Compound; System; Theory; Remark; Result
polar orthorhombic (Pca21) Hf0.5Zr0.5O2 with Ba on 3.12% of the cation sites and compensating vacancies on 1.56% of the O sites; (111) film at +1% biaxial strain, one quasi-random Zr16Hf15BaO63 cell, uniform polarization reversal with the polar and spacer layers swapping roles; HSE06 on r2SCAN+rVV10 geometries; "the band's highest image may be no saddle; another path to the same state is lower"; calculated band gap (at the transition state) 5.47 eV
rock salt GaN with Fe on 8.33% of the cation sites; stress-free, one quasi-random Ga44Fe4N48 cell; HSE06 on r2SCAN+rVV10 geometries; "this method missed its lab check; an electronic state is unsure"; calculated band gap (counting any defect levels) 1.84 eV
calcium and zirconium co-doped zinc blende Al0.75Sc0.25N, 8.33 at.% Ca and 8.33 at.% Zr on the cation sublattice; zero stress, one Al28Sc12Zr4Ca4N48 special quasirandom structure (SQS); HSE06 on r2SCAN+rVV10 geometries; this method missed its lab check; calculated band gap (counting any defect levels) 3.01 eV
two-layer SnSSe on SnSe2 heterostructure in the AbC AcB stacking, with Se-Sn-S sequence from the bottom in the top layer; stacking listed bottom to top, anions in uppercase, layers strained to a common in-plane lattice constant; r2SCAN+rVV10; not checked against measurements; calculated band gap 1.01 eV
monoclinic (P21/c) HfO2 with V on 12.5% of cation sites and N on 6.25% of anion sites; zero stress, one Hf28V4O60N4 special quasirandom structure (SQS); DFT (r2SCAN); not checked against measurements; calculated band gap (counting any defect levels) 2.16 eV
zinc and zirconium co-doped AlN, hexagonal BN-like polymorph with planarity enforced, 8.33% and 8.33% of cation sites respectively; film constrained in plane to the (0001) net of the wurtzite phase, equibiaxial strain +2%, alloy modeled by one Al40Zn4Zr4N48 SQS; DFT-LDA; the same calculation in HSE06 missed its lab check; calculated band gap (counting any defect levels) 1.79 eV
polar Pca2₁ phase of ZrO2 doped with N on 3.12% of anion sites and compensated by vacancies on 1.56% of O sites; coherent with the polar phase's (001) plane at -2% biaxial strain, in its own energetically preferred orientation, Zr32O61N2 simulation cell; HSE06 on r2SCAN+rVV10 geometries; not checked against measurements; calculated band gap (counting any defect levels) 4.70 eV
tetragonal P42/nmc ZrO2 co-doped with V on 6.25% of cation sites and N on 3.12% of anion sites; zero stress, one Zr30V2O62N2 special quasirandom structure (SQS); hybrid DFT (HSE06); not checked against measurements; calculated band gap (counting any defect levels) 4.25 eV
polar orthorhombic (Pca21) ZrO2 with Er on 6.25% of the cation sites and compensating vacancies on 1.56% of the O sites; +2% biaxially strained (001) film, disorder represented by a single Zr30Er2O63 SQS, concerted polarization flip via Pbcm as the oxygens pass between cations from one side of their plane to the other; HSE06 on r2SCAN+rVV10 geometries; 4f levels left out; calculated band gap (at the transition state) 4.41 eV
3R-like WSi2N4 homobilayer with the stacking sequence AbBcBbA BcCaCcB; biaxially strained by +4%, stacking written from the bottom layer up, anion sites capitalized; r2SCAN+rVV10; not checked against measurements; calculated band gap 1.11 eV
bilayer of GaSe-type GaInS2 (S-In-Ga-S from the bottom) on SnSe2 in AbC BccB stacking; stacking listed bottom to top, anions in uppercase, layers strained to a common in-plane lattice constant; HSE06 on r2SCAN+rVV10 geometries; not checked against measurements; calculated band gap 1.38 eV
bilayer of WSiGeN4 (N-Ge-N-W-N-Si-N from the bottom) on WSiGeN4 (N-Si-N-W-N-Ge-N from the bottom) in AbBcBbA BaAcAaB stacking; sites labeled bottom to top, uppercase for anions and lowercase for cations; rev-vdW-DF2 with spin-orbit coupling; not checked against measurements; calculated band gap 1.51 eV
zinc blende ZnS; stress-free; HSE06 on r2SCAN+rVV10 geometries; this method missed its lab check; calculated band gap 3.43 eV
Ca-substituted ZnO in the layered hexagonal phase, kept flat, with Ca at 25% cation-site occupancy; film constrained in plane to the (0001) net of the wurtzite phase, equibiaxial strain -3%, alloy modeled by one Zn36Ca12O48 SQS; HSE06 on r2SCAN+rVV10 geometries; this method missed its lab check; calculated band gap (counting any defect levels) 2.95 eV
B3 (zinc blende) AlN containing 18.8 at.% substitutional Mg (cation-site basis) and 6.25% compensating V_N (N-site basis); zero stress, one Al39Mg9N45 special quasirandom structure (SQS); HSE06 on r2SCAN+rVV10 geometries; this method missed its lab check; calculated band gap (counting any defect levels) 2.07 eV
a (001) superlattice of perovskite BaTiO3 and BaZrO3; 1 and 1 cation planes in turn, stress-free, space group Amm2; DFT (PBEsol); "not checked against measurements; its symmetry isn't settled"; calculated band gap 2.77 eV
a bilayer of H-WSTe (S-W-Te from the bottom) on H-WSTe (Te-W-S from the bottom) in AbA BaB stacking; sites lettered from the bottom, anions in capitals; HSE06 on r2SCAN+rVV10 geometries; not checked against measurements; calculated band gap 1.04 eV
calcium-doped HfO2, antipolar orthorhombic phase (Pbca), 6.25% of cation sites doped, 3.12% of oxygen sites vacant as compensation; in-plane lattice fixed to the polar phase's (001) plane at -2% biaxial strain, most stable orientation of this phase, one Hf30Ca2O62 special quasirandom structure; HSE06 on r2SCAN+rVV10 geometries; not checked against measurements; calculated band gap (counting any defect levels) 5.31 eV
iron-doped wurtzite AlN (8.33% of cation sites); zero stress, one Al44Fe4N48 special quasirandom structure (SQS); HSE06 on r2SCAN+rVV10 geometries; this method missed its lab check; calculated band gap (counting any defect levels) 3.07 eV
rock-salt GaN doped with 4.17 at.% Fe (cation basis); zero stress, one Ga46Fe2N48 special quasirandom structure (SQS); DFT (r2SCAN); the same calculation in HSE06 missed its lab check; calculated band gap (counting any defect levels) 0.69 eV
rutile TiO2 with 1 Nd for Ti and 1 interstitial H in 16 formula units; lowest arrangement found, stress-free, space group P1; HSE06 on r2SCAN+rVV10 geometries; "not checked against measurements; the rutile cell is partly reconstructed; the rutile cell can't hold a distortion that may lower it; 4f levels left out"; calculated band gap 3.51 eV
Zr-substituted wurtzite ZnO (cation-site fraction 4.17%) with compensating cation vacancies (cation-site fraction 4.17%); no applied stress, one quasirandom Zn44Zr2O48 supercell, single-domain homogeneous reversal by way of the h-BN-type structure; HSE06 on r2SCAN+rVV10 geometries; -; calculated band gap (at the transition state) 2.64 eV
polar Pca2₁ phase of ZrO2 doped with C on 1.56% of anion sites and compensated by vacancies on 1.56% of O sites; Zr32CO62 supercell, zero stress; HSE06 on r2SCAN+rVV10 geometries; not checked against measurements; calculated band gap (counting any defect levels) 3.65 eV
perovskite-phase CaTiO3 with 2 bismuth substituted for calcium and 1 calcium vacancy for every 8 formula units; lowest-energy configuration found, zero stress, space group Pm; DD-PBE0 on r2SCAN+rVV10 geometries; not checked against measurements; calculated band gap 3.25 eV